At the DFT (r2SCAN) level, a defect pair of N at the P position and an In vacancy in indium(III) phosphide (InP) (charge -3, C3v symmetry, local vibrational mode: the highest of 2, 2-fold degenerate) shows an isotopic shift in harmonic frequency on replacing the defect's ¹⁴N with ¹⁵N of -18.4 cm⁻¹.

At the r2SCAN on r2SCAN+rVV10 geometries level, a surface Ga atom (bonded to 3 O, and to N of the adsorbate; 1.3 Å below the adsorbate-free surface's top heavy atom) beside the adsorbed product of the step O-Sn(iPr)(NMe2)2* + H2O → O-Sn(iPr)(NMe2)(OH)* + HNMe2 (earlier: Sn(iPr)(NMe2)3 binds at O-H and loses NMe2 as HNMe2) on amorphous InGaZnO4 with 6.9 OH per nm² (coverage 0.86 per nm²) (remark: one small patch, and a learned potential made the glass; the surface is metastable, as it has a lower form; the product may have lower forms) shows a ground-state q_Bader(Ga) of 1.84 e and a Bader charge of Ga with the core hole (hole charge included) of 2.21 e.

At the RPBE//rev-vdW-DF2 level, the reaction SiH3Cl* → SiH2Cl* + H* on Si-terminated MnP-type RhSi(011) (axes b < a < c) precovered with 4.4 CH2CHCH2 per nm² (A = 1.58 nm²) (remark: not checked against measurements; an adsorbed state may be short-lived; the layer rearranges into a higher form than its reference, and a lower one may exist) shows an energy of reaction with all species adsorbed separately of 0.03 eV.

At the r2SCAN+rVV10//rev-vdW-DF2 level, Ni(CH₂CHCH₂)₂* → Ni(CH₂CHCH₂)* + CH₂CHCH₂* on CH₃-precovered (6.4 nm⁻²) Al/Ni-terminated NiAl(110) (A = 0.94 nm²) (remark: the same calculation in rev-vdW-DF2 missed its lab check on clean surfaces' barriers; the barrier may be far too high, as the path may not begin at the reactant's lowest pose; the layer rearranges into a higher form than its reference, and a lower one may exist) shows an activation energy from the adsorbed reactant of 1.12 eV and an apparent activation energy relative to the gas-phase reactant of 0.51 eV.